Calculated properties

Compound & Symmetry & System & Functional & Remark & Result \\
\hline
amorphous phase of In-Ga-Zn-O with 3:2:1 cation stoichiometry & - & O atom (neighbours Ga at 1.81 Å (which has 4 O), Ga at 1.88 Å (5 O), In at 2.10 Å (6 O); 3.45 Å from the defect) at an O vacancy holding one H (charge +1; as H on metal; the missing O was bonded to 3 In and 1 Ga; nearest metals In at 2.1 Å, In at 2.3 Å, In at 2.3 Å, Ga at 2.4 Å and Ga at 3.7 Å) & LAK on r2SCAN geometries & such values missed their lab check; a learned potential made the glass; the sign means little, as η is near 1 & C_Q (e²qQ/h) of ¹⁷O 3.58 MHz; electric field gradient asymmetry parameter 0.94 \\
zinc-blende GaP & F-43m & O on P's site next to a vacancy of Ga, charge -1, spin 1/2, about C1 symmetry, nucleus: O with 3 Ga at 1.99 Å, part of the defect, 4.23 Å from the atom with the most spin & r2SCAN on HSE06 geometries & in a test radical the isotropic part was over 25% off the all-electron value & ¹⁷O hyperfine coupling (Axx + Ayy + Azz)/3 0.06 MHz; ¹⁷O dipolar hyperfine coupling T (A∥ = a_iso + 2T) -0.26 MHz \\
AuAl2 & Fm-3m & Bi on Au's site & DFT-r2SCAN & not checked against measurements & defect formation energy of dissolved Bi, chemical potentials fixed by bulk Bi and bulk Au 2.65 eV \\
unsupported 6-cation-layer (010) slab cleaved from ferroelectric o-Hf0.5Zr0.5O2 (Pca21) & - & polar axis along c, alternating Hf/Zr layers, 2 extra O per 27 Å² on each face, bound as peroxide & r2SCAN+rVV10 & not checked against measurements & avg. O bond length (O CN = 4, lower-E_vac side) 2.18 angstrom; average QTAIM atomic charge of O coordinated to 4 cations at the surface with the lower vacuum level -1.30 e; mean bond length of peroxide O bound to 2 cations (at the face with the lower vacuum level) 2.33 Å; mean Bader charge of peroxide O bound to 2 cations (at the face with the lower vacuum level) -0.69 e \\
low-density amorphous SiO2 & - & reaction Si-O + NH3 → Si-NH2 + H-O of one molecule with one Si-O bond, TS for attack on Si with 4 O ligands, at one bond of length 1.63 Å selected for a low transition state, leaving O attached to 2 Si at 125° relative to the bond & r2SCAN+rVV10 & the glass is a bond-switching model & Bader effective charge of the Si being attacked 3.21 e; Bader charge q(O) of the leaving atom -1.54 e; AIM charge on the nitrogen atom from the reactant molecule -1.52 e; Bader effective charge of the H atom that undergoes transfer 0.59 e \\
antipolar o-ZrO2 (100) film (Pbca, freestanding, 6 cation layers thick) & - & Miller indices referred to a 10.1 × 5.3 × 5.1 Å cell, NH substituted for O, 1 per 27 Å² surface cell on each side & r2SCAN+rVV10 & not checked against measurements; the bare film is only metastable & substitution energy relative to the clean slab, per O replaced by NH, with NH3 as reactant and H2O as by-product (negative if exothermic) 1.260 eV \\
surface reaction NH2(ads) + O(ads) → NH(ads) + OH(ads) on Rh(100) & - & - & harmonic transition-state theory on RPBE//rev-vdW-DF2 & the barrier may be too low, as DFT didn't follow the whole path & log10 k_fwd (s⁻¹ per site, unit coverages) at 200 °C 7.8; log10 k_fwd (s⁻¹ per site, unit coverages) at 300 °C 8.5; log10 k_fwd (s⁻¹ per site, unit coverages) at 400 °C 9.1; log10(k_rev/s⁻¹) at 300 °C, per site at unit coverages 6.9 \\
freestanding AlN thin film with (100) surfaces and 8 cation layers derived from the Fm-3m rocksalt structure & - & 2×2 slab, coverage of 2 HF per 32 Å² on each face & one-shot HSE06 on r2SCAN+rVV10 orbitals and geometries & not checked against measurements; it may have no barrier to the lower form; sensitive to the arrangement of H; only metastable; the k-mesh can miss a band edge & electron affinity from the bulk CBM, averaged over both surfaces 2.42 eV \\
dissociation of SiHCl3* into SiCl3* and H* on the Si-terminated (112) surface of tetragonal MoSi2 precovered with 16.9 Si/nm² & - & 1.24 nm² surface supercell & harmonic transition-state theory on rev-vdW-DF2 & this method missed its lab check on clean surfaces' barriers; the layer has a lower arrangement that the search missed; the surface itself rearranges; counts from the reactant's rearranged layer; may be too fast, as any rise to the separated fragments isn't counted & log₁₀ of the surface reaction probability per collision from the gas phase at 300 °C -2.5 \\
tungsten (W) & Pm-3n & He at a vacancy trap site, energetically most favorable W site & RPBE on rescaled r2SCAN geometries & not checked against measurements & log10 of the vacancy-to-host-atom ratio at which half of the helium is trapped at 100 °C -52.3; log10 of the vacancy-to-host-atom ratio at which half of the helium is trapped at 400 °C -28.6; log10 of the vacancy-to-host-atom ratio at which half of the helium is trapped at 800 °C -17.5 \\
aqueous cleavage of the Si-O bond of Si(OH)3-OPO(OH)2 (a cluster model of phosphosilicate glass) by OH⁻ with N(CH3)4⁺ & - & explicit solvation by 3 extra waters, 1 molar etchant in preassociated form, associative channel & LC-ωPBE-D3(BJ)/SMD//B3LYP-D4 & this method missed its lab check; the change with temperature is unreliable & log10 k (Eyring, per bond, k in s⁻¹, 80 °C, 1 M preassociated etchant) 5.1 \\
clean Co(0001) & - & surface Co atom (bonded to 9 Co, and to C and Mo of the adsorbate; 0.1 Å above the adsorbate-free surface's top heavy atom; one of 3 alike) beside the adsorbed product of the step Mo(CO)6 → Mo(CO)5* + CO*, θ = 1.19 nm⁻² & PBEsol ΔSCF on r2SCAN+rVV10 geometries & its lab check passed, but had no case like this; its calibration, in a metal, may not carry over; the product may have lower forms; about the mean of a spin-split line & Co 2p3/2 binding energy (referenced to the Fermi level, calibrated to one measured line) 778.23 eV \\
bare w-ZnO(10-10) & - & ordered monolayer of the sulfonic acid C10H5F17O3S (R-SO3H → RSO3* + H*, R = 1H,1H,2H,2H-perfluorodecyl, H* on a surface anion) & BEEF-vdW on rev-vdW-DF2 geometries & not checked against measurements; a small difference, which magnifies errors & energy change per molecule added on taking the packing density from 1.99 to 2.39 per nm² (negative if energy is released) -3.0 eV; energy change per molecule added on taking the packing density from 2.39 to 2.98 per nm² (negative if energy is released) -4.4 eV \\
elementary step *AlH3(N(CH3)3) → *AlH3 + *N(CH3)3 on the Al termination of Ni2Al3(10-11) & - & - & RPBE//rev-vdW-DF2 & the barrier may be too low, as DFT didn't follow the whole path & Ea from the adsorbed reactant 0.92 eV; ETS − E(gas-phase reactant) -0.38 eV \\
interstitial Ir in amorphous MgAl2O4 & - & defect charge +2, EF at mid-gap, mean over cells (lowest-energy site in each) & DFT-r2SCAN & not checked against measurements; a learned potential made the glass & dissolution energy relative to bulk Ir 5.10 eV; solution energy relative to a free Ir atom -2.00 eV \\
a-SiOC (9 at.% C, H-free, Si42C10O64 supercell) & - & reaction Si-C + CH3OH → Si-OCH3 + H-C of one molecule with one Si-C bond, one typical bond, r(Si–C) = 1.92 Å, CN(attacked Si) = 2 O + 2 C, CN(leaving C) = 4 Si, θ at C = 100°, 110°, 113° relative to the bond & r2SCAN+rVV10 & barely checked against measurements; the glass is a bond-switching model; probably about 0.2 eV too low, to judge by coupled cluster on molecules & saddle-point energy (isolated molecule + pristine glass taken as zero) 3.18 eV; barrier to reaction from the molecule's energetically most favourable state beside the bond 3.79 eV \\
the transition state for diffusion of O into the Si-terminated IrSi(011) surface & - & axes b < a < c, the most weakly bound atom of an adsorbed layer of 5.1 O atoms/nm² (4 per cell), with the others left on the surface, between its most stable site up to 2.15 Å deep and that 2.15 to 4.3 Å deep & rev-vdW-DF2 & the layer reconstructs the surface, and other reconstructions may be lower; a whole plane shifted sideways, so it may depend on the slab's size; the saddle leads to a state with a displaced host atom; the saddle leads to a state with another adatom moved & h_O above the clean-surface top atomic plane -4.65 angstrom; minimum O–Si interatomic distance 1.76 angstrom; distance d_O–O to the nearest neighbouring O of the overlayer 6.22 angstrom; Bader effective charge of O -1.31 e \\
gaseous AlH2(iPr) & - & name: dihydrido(isopropyl)aluminium & binary-encounter-Bethe (BEB) theory on G0W0 levels//ωB97X-D3(BJ) & this method missed its lab check & maximum total electron-impact ionization cross section 13.2 Å² \\
grain boundary diffusion of H along the Σ3(112)[1-10] symmetric tilt boundary of fcc Al & - & - & RPBE & the same calculation in r2SCAN missed its lab check & relative stability of substitutional H (energy above the lowest-energy H state there) 0.35 eV; energy of H in the interstitial position above its ground-state configuration there 0.00 eV \\
O vacancy with added F near the HfO2/GaN(0001) interface & - & HfO2/GaN interface #1 (Ga-polar, (0001)), 0.8 Å on the amorphous HfO2 side & DFT-r2SCAN & one site in one model; includes a wider rearrangement of the stack; not checked against measurements & binding energy Eb referenced to an isolated F atom, positive for a bound state, with the defect charge unchanged at +1 6.68 eV; F binding energy relative to the gas-phase atom (positive when bound, electron chemical potential at the GaN CBM) 5.80 eV \\
hafnon (hafnium silicate) & - & Co substituting for Hf (CoHf), charge -3, spin 1, about C2v symmetry, nucleus: Hf with 8 O at 2.00 to 2.36 Å, 3.4 Å from the atom with the most spin, mean of 2 alike & PBEsol on HSE06 geometries & - & spin-up minus spin-down electron count in the atom's Voronoi cell -0.017 electrons \\
clean InSb(110) & - & neutral Zn atom on In's site, 1.80 nm² cell & RPBE//r2SCAN+rVV10 & r2SCAN+rVV10 missed its lab check & energy change on moving the atom from the sixth layer to the top layer 0.19 eV; 6th-to-2nd-layer segregation energy, negative when segregation is favoured 0.12 eV; segregation energy from the sixth atomic layer to the third atomic layer, negative if favourable 0.03 eV; energy of the atom in the fourth layer relative to the sixth layer 0.01 eV \\
indium gallium oxide (amorphous, 1 In per 5 Ga) & - & In atom (with a share of the trapped electrons; neighbours O at 2.12, 2.13, 2.13 and 2.51 Å; nearest metal Ga at 2.53 Å; 3.01 Å from the defect) at interstitial H (charge -1; as a hydroxyl; nearest metals Ga at 2.2 Å, Ga at 2.4 Å, In at 2.7 Å, In at 3.0 Å and Ga at 3.2 Å) & DFT-r2SCAN & a learned potential made the glass; metals trap two of the electrons, and in HSE06 such forms are almost never as stable as charge +1; includes a lasting rearrangement of the glass & s-electron gain inside the atomic sphere vs. the same atom with no defect 0.15 \\
gaseous Al(CH2SiMe3)Cl2 & - & name: dichloro(trimethylsilylmethyl)aluminium & G0W0@ωB97X-D3(BJ)//ωB97X-D3(BJ) & not checked against measurements & vertical ionization energy from occupied level 8 (counted from the HOMO, degenerate levels as one) 13.8 eV; vertical ionization energy from occupied level 9 (counted from the HOMO, degenerate levels as one) 14.2 eV; vertical ionization energy from occupied level 10 (counted from the HOMO, degenerate levels as one) 14.5 eV; vertical ionization energy from occupied level 11 (counted from the HOMO, degenerate levels as one) 14.9 eV; vertical ionization energy from occupied level 12 (counted from the HOMO, degenerate levels as one) 15.3 eV; vertical ionization energy from occupied level 13 (counted from the HOMO, degenerate levels as one) 16.0 eV \\